formula	case	theory	remark	shortest bond length Hf-O [Å]	longest bond length Hf-O [Å]	bond length Hf-N (to the adsorbate) [Å]
OH-terminated m-HfO2(-111) (terminal OH: 2.3 nm⁻², bridging OH: 2.3 nm⁻²)	surface Hf atom (bonded to 6 O, and to N of the adsorbate; 1.8 Å below the adsorbate-free surface's top heavy atom; one of 2 alike) beside the adsorbed product of the step O-Hf(C5H5)(NMe2)2* + O3 → O-Hf(NMe2)2(C5H5O3)* (earlier: HfCp(NMe2)3 binds at O-H and loses NMe2 as HNMe2), coverage 0.76 per nm²	r²SCAN+rVV10	the product may have lower forms	2.09	2.28	2.36